Simulation summary

Task: estimate the r2SCAN+U result for Rb4Ac3PuO8 (R-3m).
Answer: Rb 4p orbital occupancy per atom 5.9, rubidium 4p band centre (filled states only, valence band top at zero) -12.32 eV, Ac 6d orbital occupancy per atom 1.1, actinium 6d band centre (filled states only, valence band top at zero) -3.51 eV, Ac 5f orbital occupancy per atom 0.4 and actinium 5f band centre (filled states only, valence band top at zero) -2.96 eV

Task: estimate the r2SCAN result for tetragonal Ca2LaSiN (P4/mmm).
Answer: La 5d orbital occupancy per atom 2.0, occupied La 5d band center relative to the Fermi level -2.14 eV, La 4f orbital occupancy per atom 0.2, occupied La 4f band center relative to the Fermi level -1.72 eV, Si 3p orbital occupancy per atom 3.7 and occupied Si 3p band center relative to the Fermi level -1.34 eV

Q: What does r2SCAN give for tetragonal CaY2Mg (P4mm)?
A: The Y 4d orbital occupancy per atom is 2.2 and the occupied Y 4d band center relative to the Fermi level is -0.92 eV.

Task: estimate the r2SCAN result for trigonal BaSrZn2O2Te2 (P3m1).
Answer: Te 5s orbital occupancy per atom 1.9, tellurium 5s band centre (filled states only, valence band top at zero) -10.73 eV, Te 5p orbital occupancy per atom 5.2 and tellurium 5p band centre (filled states only, valence band top at zero) -2.05 eV

Q: What does r2SCAN+rVV10 give for triclinic C9H15NO4 (P-1)?
A: The C 2p orbital occupancy per atom is 2.7, the carbon 2p band centre (filled states only, valence band top at zero) is -5.54 eV, the H 1s orbital occupancy per atom is 0.6, the hydrogen 1s band centre (filled states only, valence band top at zero) is -5.49 eV, the O 2p orbital occupancy per atom is 4.6 and the oxygen 2p band centre (filled states only, valence band top at zero) is -3.95 eV.

Q: What does r2SCAN give for Sr2Cu2Sn (Immm)?
A: The Cu 3d orbital occupancy per atom is 9.8, the occupied Cu 3d band center relative to the Fermi level is -2.97 eV, the Sn 5s orbital occupancy per atom is 1.7, the occupied Sn 5s band center relative to the Fermi level is -7.39 eV, the Sn 5p orbital occupancy per atom is 4.1 and the occupied Sn 5p band center relative to the Fermi level is -2.09 eV.

Q: What does r2SCAN give for VMnP2 (Pmc21)?
A: The V 3d orbital occupancy per atom is 4.0, the occupied V 3d band center relative to the Fermi level is -2.42 eV, the Mn 3d orbital occupancy per atom is 5.8, the occupied Mn 3d band center relative to the Fermi level is -3.13 eV, the P 3p orbital occupancy per atom is 3.8 and the occupied P 3p band center relative to the Fermi level is -4.25 eV.

Task: estimate the r2SCAN result for MgPdF6 (P-31c).
Answer: Pd 4d orbital occupancy per atom 7.5, palladium 4d band centre (filled states only, valence band top at zero) -3.43 eV, F 2p orbital occupancy per atom 5.6 and fluorine 2p band centre (filled states only, valence band top at zero) -2.74 eV

Q: What does r2SCAN give for orthorhombic ZrAg3 (Pmmn)?
A: The Zr 4d orbital occupancy per atom is 3.2, the occupied Zr 4d band center relative to the Fermi level is -2.15 eV, the Ag 4d orbital occupancy per atom is 9.7 and the occupied Ag 4d band center relative to the Fermi level is -5.22 eV.

Q: What does r2SCAN give for tetragonal Ca2Ir4ZnGa3 (P-4m2)?
A: The Ga 4p orbital occupancy per atom is 2.4 and the occupied Ga 4p band center relative to the Fermi level is -3.27 eV.

Task: estimate the r2SCAN result for Na3U2PuN6 (C2/m).
Answer: U 6d orbital occupancy per atom 1.9, uranium 6d band centre (filled states only, valence band top at zero) -3.76 eV, U 5f orbital occupancy per atom 2.6, uranium 5f band centre (filled states only, valence band top at zero) -2.07 eV, Pu 6d orbital occupancy per atom 1.7 and plutonium 6d band centre (filled states only, valence band top at zero) -3.34 eV

Task: estimate the r2SCAN result for Zn2GeF6 (P-31m).
Answer: F 2p orbital occupancy per atom 5.7 and fluorine 2p band centre (filled states only, valence band top at zero) -4.14 eV